crystal  space group  case  functional  remark  result
aqueous conversion of [Mg(C2H4NO2)(H2O)4]⁺ (octahedral, singlet, ligand bound by 1 amine N and 1 carboxyl O) to [Mg(C2H4NO2)(H2O)3]⁺ (trigonal bipyramidal, singlet, ligand bound by 1 amine N and 1 carboxyl O)  -  balanced by liquid water; ligand, in any protonation state: glycinate  PBE0-D3(BJ)/SMD//B3LYP-D4 with no outer waters  not checked against measurements  standard Gibbs energy change at 25 °C 10.9 kJ/mol
cyclic C(CH(CH3)2)CHCHC(CH3)(O)CHCH adsorbed on Ru(10-15)  -  -  rev-vdW-DF2  -  net Bader charge on the adsorbate -0.93 e; work function change on adsorption (one adsorbate per 1.69 nm²) -0.63 eV; highest harmonic wavenumber of the adsorbate 3014 cm-1
free-standing (110)-cut slab of CaF₂-type CeO2 (Fm-3m) containing 8 cation planes  -  at -2% biaxial strain, bare  one-shot HSE06 on r²SCAN+rVV10 orbitals and geometries  not checked against measurements  surface energy (mean of both faces, relative to the equally strained crystal) 1.15 J/m²; energy relative to the bulk cubic (fluorite, Fm-3m) phase without strain 371.1 meV per cation; energy of the equally strained crystal that it was cut from relative to the bulk cubic (fluorite, Fm-3m) phase without strain 12.1 meV per cation
bare GaAs(001)-c(4×4) (β structure)  -  reaction Ga(CH3)3(g) → Ga(CH3)2* + CH3* (dissociative adsorption) at the two atoms of one dimer (bare As and bare As), the dimer is the middle one of its block, 1.28 nm² cell  transition-state theory on HSE06-D3(BJ)//r²SCAN+rVV10  r2SCAN+rVV10 missed its lab check on barriers  log10 of the rate of crossing the barrier in s⁻¹ (from the gas at 1 Torr, per free site, 400 °C) -5.3; log10 of the rate of crossing the barrier in s⁻¹ (from the gas at 1 Torr, per free site, 550 °C) -4.2; log10 of the rate of crossing the barrier in s⁻¹ (from the gas at 1 Torr, per free site, 700 °C) -3.5; log10 of the rate constant of crossing the barrier in s⁻¹ (from the adsorbed state, 400 °C) 2.0; log10 of the rate constant of crossing the barrier in s⁻¹ (from the adsorbed state, 550 °C) 3.9; log10 of the rate constant of crossing the barrier in s⁻¹ (from the adsorbed state, 700 °C) 5.2
adsorbate-free W(110)  -  reaction H2 → H* + H* (dissociative adsorption), 1.13 nm² cell  r²SCAN+rVV10  not checked against measurements  adsorption energy before reaction (negative if bound) -0.57 eV; reaction energy (from the separated reactants to the product) -1.75 eV
gaseous Mo(NMe2)4⁻  -  anion of: tetrakis(dimethylamido)molybdenum  ωB97M-V//ωB97X-D3(BJ)  the ion is at best metastable  ground-state spin multiplicity 2
adsorbate-free Rh(111)  -  Zn atom (in C2H5Zn; bonded to C, and to 3 Rh of the surface) of reacted ZnEt2 (split into C2H5Zn (on Rh) and C2H5 (on Rh)), coverage 1.01 per nm²  RPBE ΔSCF on r²SCAN+rVV10 geometries  not checked against measurements; other products may be lower  core-level Zn 2p3/2 binding-energy shift (relative to Zn bonded to 2 C in gaseous ZnEt2, after adding the adsorbate-free surface's work function) -2.53 eV
ScAl7N8  Cm  point defect Ni(Sc), an ordered alloy  DFT-HSE06  this method missed its lab check on levels  zero phonon line (electron capture at charge 0) 2.91 eV; relaxation energy (electron capture at charge 0) 0.69 eV; mean phonon energy (electron capture at charge 0) 90 meV; lower bound on the Huang Rhys factor (electron capture at charge 0) 7.6; classical barrier to nonradiative capture (electron capture at charge 0) 1.79 eV; emission peak if radiative (electron capture at charge 0) 2.22 eV